DFT results

[SevenNet-0+D3(BJ) (machine-learned potential)] rhombohedral ordered CdGe0.5Si0.5O3 (R3): enthalpy of formation = -1.8 eV atom⁻¹
[PET-MAD-S 1.6 (machine-learned potential)] ZrHf2TaNbN5 (Imm2): enthalpy of formation = -1.6 eV atom⁻¹
[PBEsol] ZrPtGe2 (Pmn21): enthalpy of formation = -0.6 eV atom⁻¹
[PBE] ZnAlGaSe4 (I-4): enthalpy of formation = -0.7 eV atom⁻¹